At the mBEEF level, Al3Sb2As [Cmcm] (+2.4% uniaxial strain along [001]) shows a density of states within about 0.4 eV of the Fermi level of 0.338 states/eV per atom.

According to HSE06, Mn4FeRu3Ni4Ga4 [P-43m] has a density of states within about 0.4 eV of the Fermi level of 0.204 states/eV per atom, a spin polarisation near the Fermi level of 44.81 % and a largest spin moment on one atom of 4.079 μB.

According to PBEsol, CrAg5 [Cmmm] (uud state) has a density of states within about 0.4 eV of the Fermi level of 0.354 states/eV per atom, a spin polarisation near the Fermi level of 3.71 %, a largest spin moment on one atom of 3.735 μB and an energy relative to the parallel start of -3.087 meV per Cr atom.

According to PBEsol, Ta2MoPd9 [P4/mmm] (ε_biax = +3.6% in the (001) plane) has a density of states within about 0.4 eV of the Fermi level of 0.901 states/eV per atom, a spin polarisation near the Fermi level of 27.94 %, a largest spin moment on one atom of 2.232 μB, an energy relative to the unstrained cell of 27.89 meV/atom and a mean in-plane stress, positive in tension of 7.662 GPa.

At the PBEsol level, In2Al4N3As3 [P3m1] (+3% shear strain between [0001] and [1-100]) shows a density of states within about 0.4 eV of the Fermi level of 0.120 states/eV per atom, an energy relative to the unstrained cell of 1.282 meV/atom and a shear stress of 0.843 GPa.

At the LDA level, Hf4NbS8Te2 [P3m1] (+2% uniaxial strain parallel to [11-20]) shows a density of states within about 0.4 eV of the Fermi level of 0.304 states/eV per atom.

At the PBEsol level, Ba2FeTaO6 [P4/mmm] (P4/mmm order with 67% unlike pairs) (remark: not the ground state) shows a density of states within about 0.4 eV of the Fermi level of 0.218 states/eV per atom, a spin polarisation near the Fermi level of -52.36 %, a largest spin moment on one atom of 3.564 μB and an energy relative to the P4/mmm order with 33% unlike pairs of 4.244 meV/atom.

According to r2SCAN, ScRhSi [Pnma] has a density of states within about 0.4 eV of the Fermi level of 0.419 states/eV per atom.

According to EV93, AgIn8Bi2 [C2/m] has a density of states within about 0.4 eV of the Fermi level of 0.448 states/eV per atom.

At the r2SCAN level, Ni2N [Pbcn] shows a density of states within about 0.4 eV of the Fermi level of 0.855 states/eV per atom.

According to HSE06, NbMoTe4 [P-3m1] has a density of states within about 0.4 eV of the Fermi level of 0.342 states/eV per atom.

At the HSE06 level, Ta3Si [I-4] shows a density of states within about 0.4 eV of the Fermi level of 0.458 states/eV per atom.

At the BEEF-vdW level, Y7LuC3N [R3m] shows a density of states within about 0.4 eV of the Fermi level of 0.765 states/eV per atom.

At the HSE06 level, B2Al6N4Sb3As [Cm] shows a density of states within about 0.4 eV of the Fermi level of 0.115 states/eV per atom.

At the HSE06 level, TaNb [I4_1/amd] shows a density of states within about 0.4 eV of the Fermi level of 1.153 states/eV per atom.

At the mBEEF level, Mo2WVSe5Te3 [Pm] (at 3 gigapascals) (remark: doubtful: the average over energy may be far from the value at the Fermi level itself, and can even change the other way) shows a density of states within about 0.4 eV of the Fermi level of 0.393 states/eV per atom.